DFT results

Within PBEsol, a neutral Si antisite on the Ge site (SiGe) (site 3 of 4) in ordered Si0.5Ge0.5 [Pm] (32-atom cell) is found to have an average nearest-neighbor outward relaxation at the defect site of -0.038 angstrom and a largest displacement of a host atom of 0.041 angstrom.
Within r2SCAN, Na2Li2AgCl3Br2 [Imm2] (remark: doubtful: it includes the strain energy of another functional's geometry) is found to have an enthalpy of formation of -1.68 eV atom⁻¹.
A 2D form of VZrS4 was studied in r2SCAN+rVV10, where its net magnetization equals 0.17 Bohr magnetons per atom.
A neutral vacant Hf site (VHf) in Zr3HfCN3 [Pmmm] (32-atom cell, from the pure elements) was studied in PET-MAD-S 1.6 (machine-learned potential), where its E_form equals 3.11 eV.
A sheet of TaS2 was studied in revPBE, where its electron work function equals 5.80 eV.
Within PBE, the (110) surface of zinc-blende TiC [F-43m] (8.4 Å film) is found to have an average nearest-neighbor distance ⟨dNN⟩ of 1.998 angstrom, a vertical distance between the film's topmost and bottommost nuclei of 6.554 angstrom and a minimum interatomic distance of 1.979 angstrom.
Within LDA, ordered Si1.5Ge0.5C [Imm2] is found to have a calculated band gap of 0.00 eV.
Within LDA, the (11-20) surface of SrLi4CTe [R3m] (6.4 Å film) (remark: doubtful: the cells may differ in a second way, such as a distortion that only some of them made, so their differences needn't come from the stated change) is found to have a calculated band gap of 0.25 eV.
Within WC, the (0001) surface of hexagonal Na3Bi [P63/mmc] (4.8 Å film) is found to have an EA of 2.50 eV.
Within PBE, C substituting for N (site 1 of 8) in Ge3Si3N8 [Pm] (6.25% C) is found to have a total magnetization of the cell of 0.999 Bohr magnetons and a maximum spin magnetic moment on a single atom of 0.365 Bohr magnetons.
Within LDA, the (110) NiCoFe2B2 surface [Fmm2] (3.5 Å film) (remark: doubtful) is found to have a maximum spin magnetic moment on a single atom of 2.285 Bohr magnetons.
Within vdW-DF-cx, the (110) surface of LaBi2 [Cmce] (9.2 Å film) is found to have a mean density of states in a window of roughly ±0.2 eV centred on EF of 0.713 states/eV per atom.